Within DFT-r2SCAN, an O atom (bonded to 3 In and 1 Zn; 2.84 Å from the defect) at interstitial H (charge -1; as a hydroxyl; nearest metals In at 2.5 Å, Zn at 2.5 Å, In at 2.6 Å, In at 2.7 Å and In at 3.0 Å) in indium zinc oxide (amorphous, 2 In per 1 Zn) (remark: such values missed their lab check; a learned potential made the glass; it may ionize in a larger cell; metals trap two of the electrons, and in HSE06 such forms are almost never as stable as charge +1) is found to have an electric quadrupole coupling constant C_Q of the O-17 nucleus of 3.92 MHz and a quadrupole asymmetry parameter η of 0.52.
An O atom (bonded to 4 In; 2.99 Å from the defect) at interstitial H (charge +1; as a hydroxyl; nearest metals Zn at 2.5 Å, Zn at 2.5 Å, Zn at 2.6 Å, In at 2.7 Å and In at 3.2 Å) in amorphous In-Ga-Zn oxide (In:Ga:Zn = 2:1:3) was studied in LAK on r2SCAN geometries (remark: such values missed their lab check; a learned potential made the glass; includes a lasting rearrangement of the glass), where its electric quadrupole coupling constant C_Q of the O-17 nucleus equals 2.48 MHz.